First-principles data

crystal & space group & system & method & remark & result \\
\hline
Hf & P63/mmc & Si migration by the interstitial mechanism & RPBE on r2SCAN geometries & not checked against measurements; activation energies built on it missed their lab check & migration barrier (within the (001) plane) 1.05 eV; migration barrier (in all three dimensions) 1.47 eV \\
CH3NC(CH3)NCH2 adsorbed on the NiSi (010) facet terminated by nickel and silicon (b axis shortest, c axis longest) & - & - & rev-vdW-DF2 & this method missed its lab check & adsorption energy (negative if bound) -3.85 eV; formation energy (against CH4(g), NH3(g) and H2(g)) 2.29 eV \\
N_O near the a-Al2O3/a-InGaZnO4 interface & - & site in the amorphous Al2O3 film, 0.4 Å off interface 2, bonds to 2 aluminum and 2 indium & HISS & one site in one model; shallow levels aren't counted; includes a wider rearrangement of the stack; a more oxidized form may be more stable & stable charge with the Fermi level at the VBM of amorphous InGaZnO4 5 e; stable charge with the Fermi level at the CBM of amorphous InGaZnO4 -1 e \\
an N vacancy near the interface of Si3N4 on the polar faces of GaN & - & 1.4 Å into the GaN from interface 1, the Ga face, (0001), of GaN against Si3N4, at a site bonded to 4 Ga, Fermi level at the VBM of GaN, against N2 molecules & HISS & one site in one model; a lower state of another sort isn't counted; not checked against measurements & formation energy (charge -1) 8.11 eV \\
alpha-Al2O3 & R-3c, #167 & Mn_Al, spin-polarized, total moment 3 μB at charge state +1 and 4 μB at charge state 0 & DFT-r2SCAN & a lower electronic state was found; such barriers missed their lab check, and real ones can be far lower & Marcus capture barrier (electron capture at charge +1) 1.98 eV; classical capture barrier from the configuration-coordinate curves (hole capture at charge 0) 0.34 eV; Marcus capture barrier (hole capture at charge 0) 0.22 eV \\
reaction Ru(Me-amd)2(CO)2* → Ru(CH3NC(CH3)NCH2)(Me-amd)(CO)2* + H* on Ru(0001) precovered with 7.5 O per nm² & - & 1.59 nm² cell, Me-amd: N,N'-dimethylacetamidinate & RPBE//rev-vdW-DF2 & the reactant is unbound in this method, so this means little & activation barrier from the adsorbed reactant 0.53 eV \\
zero-bias junction of FE Hf0.5Zr0.5O2(001) (Pca2_1) with O-terminated RuO2(100) on both sides & - & 8 cation planes thick, ordered alloy, rutile RuO2 strained to fit the film, abrupt single-domain model, polarization counted from cubic fluorite, with 1/2 O added and 1/2 H added for each outermost cation at its top interface, polarized toward the top interface & spin-polarized r2SCAN+rVV10 on geometries relaxed without spin & not checked against measurements; an energy is sensitive to spin; the reference film became distorted at an interface; includes any change in the interface's reconstruction & energy change from the stoichiometric interface (relative to O2 and H2 at 0 K, uncorrected) -2.11 eV per OH added \\
β-Si3N4 & - & Se_N, charge -2, spin 1/2, on the N site with 3 Si at a mean 1.74 Å, about C1 symmetry, nucleus: Se with 3 Si at 2.33 to 2.75 Å, part of the defect, 2.33 Å from the atom with the most spin & PBEsol on HSE06 geometries & this charge is never the stable one & net spin on the atom (in its Voronoi cell) 0.133 electrons \\